First-principles data

the reaction RuF5* + BH2* → RuF4* + BH2F* on Ru(0001) was studied in harmonic transition-state theory on RPBE//rev-vdW-DF2 (remark: a bond is so stretched that an adsorbate may be little more than its pieces; further bonds break past the saddle), where its lg(k_rev/s⁻¹) at 300 °C, site-normalised, unit coverages equals -4.9.
Within harmonic transition-state theory on r2SCAN+rVV10//rev-vdW-DF2, SiHF2* dissociation to SiHF* + F* over the hexagonal MoSi2(10-11) surface with Si termination (remark: the same calculation in rev-vdW-DF2 missed its lab check on barriers) is found to have a lg(k_rev/s⁻¹) at 300 °C, site-normalised, unit coverages of 10.3.
the reaction Al(CH3)3Br* → Al(CH3)3* + Br* on Mo(110) was studied in harmonic transition-state theory on rev-vdW-DF2 (remark: this method missed its lab check on barriers; the path may rise further; only an estimate, as no saddle converged; further bonds break past the saddle), where its lg(k_rev/s⁻¹) at 300 °C, site-normalised, unit coverages equals 3.1.
the surface step HCOOH* + Cl* → HCOO* + HCl* on the (111) face of iridium was studied in harmonic transition-state theory on optB88-vdW//rev-vdW-DF2 (remark: the same calculation in rev-vdW-DF2 missed its lab check on barriers; a lower minimum than the products' lies just after the saddle), where its lg(k_rev/s⁻¹) at 300 °C, site-normalised, unit coverages equals 13.1.
the reaction HCHO* → HCO* + H* on Sc/Si-terminated ScSi(010) (axes c < a < b) was studied in harmonic transition-state theory on optB88-vdW//rev-vdW-DF2 (remark: the same calculation in rev-vdW-DF2 missed its lab check on barriers; the program warned about an electronic state), where its lg(k_rev/s⁻¹) at 300 °C, site-normalised, unit coverages equals 6.0.
Within harmonic transition-state theory on RPBE//rev-vdW-DF2, loss of one H atom from adsorbed SiH3OCH3 to the surface, forming SiH2OCH3* and H*, on Si-terminated NbSi2(10-12) (remark: the surface itself rearranges) is found to have a lg(k_rev/s⁻¹) at 300 °C, site-normalised, unit coverages of 8.7.
Within harmonic transition-state theory on rev-vdW-DF2, CCC(ads) → C2(ads) + C(ads) on mixed-terminated (Ni/Si) NiSi(111) (remark: this method missed its lab check on barriers; the surface itself rearranges; a much lower path may exist) is found to have a lg(k_rev/s⁻¹) at 300 °C, site-normalised, unit coverages of -2.7.
loss of one O atom from adsorbed CO2 to the surface, forming CO* and O*, on Si-terminated NiSi2(111) was studied in harmonic transition-state theory on RPBE//rev-vdW-DF2, where its lg(k_rev/s⁻¹) at 300 °C, site-normalised, unit coverages equals 10.2 and its common logarithm of the reaction probability per molecule striking the surface from the gas at 300 °C equals -11.4.
Within harmonic transition-state theory on rev-vdW-DF2, the reaction SiI4* → SiI3* + I* on Co/Si-terminated CoSi(100) (remark: this method missed its lab check on barriers; further bonds break past the saddle) is found to have a lg(k_rev/s⁻¹) at 300 °C, site-normalised, unit coverages of 11.5 and a common logarithm of the reaction probability per molecule striking the surface from the gas at 300 °C of 0.0.
splitting of Zn(C2H5)2F* into co-products Zn(C2H5)F* and C2H5* on the (111) face of rhodium was studied in harmonic transition-state theory on optB88-vdW//rev-vdW-DF2 (remark: the same calculation in rev-vdW-DF2 missed its lab check on barriers; no saddle, as the path falls straight to the products; a reactant or product has no intact minimum; further bonds break past the saddle), where its lg(k_rev/s⁻¹) at 300 °C, site-normalised, unit coverages equals 6.2.
loss of one H atom from adsorbed SiH2Br to the surface, forming SiHBr* and H*, on Si-terminated TaSi2(10-12) was studied in harmonic transition-state theory on RPBE//rev-vdW-DF2 (remark: the surface itself rearranges; further bonds break past the saddle), where its lg(k_rev/s⁻¹) at 300 °C, site-normalised, unit coverages equals 10.4.
the TiSi(210) surface reaction SiH2I2* → SiHI2* + H* (Si-terminated slab, cell edges b < c < a) was studied in harmonic transition-state theory on optB88-vdW//rev-vdW-DF2 (remark: the same calculation in rev-vdW-DF2 missed its lab check on barriers; a bond is so stretched that an adsorbate may be little more than its pieces; it probably has a faster way to split), where its lg(k_rev/s⁻¹) at 300 °C, site-normalised, unit coverages equals 8.4.